Calculated properties

| formula | case | theory | remark | result |
|---|---|---|---|---|
| missing O atom with N added, near the boundary of amorphous SiO2 on amorphous InGaZnO4 (model 2) | 1.7 Å into the a-SiO2 from interface 1 | r2SCAN meta-GGA | one site in one model; the same calculation in HSE06 missed its lab check | transition level above valence band of amorphous InGaZnO4 (+2/+1) 0.15 eV; transition level above valence band of amorphous InGaZnO4 (+1/0) 0.44 eV |
| V_O with added N near the a-Al2O3/a-InGaZnO4 interface | 0.6 Å into the a-Al2O3 from interface 1 | TASK | one site in one model; a metastable level in HSE06; the glass itself may hold the carrier; the same calculation in HSE06 missed its lab check | transition level above valence band of amorphous InGaZnO4 (0/-1) 0.86 eV |